First-principles data

According to HSE06 hybrid DFT, the (10$\bar{1}$1) Sc$_4$Ir$_2$Si surface (R$\bar{3}$m) (film thickness 15.4 Å) has a density of states within about 0.2 eV of the Fermi level of 0.511 states/eV per atom.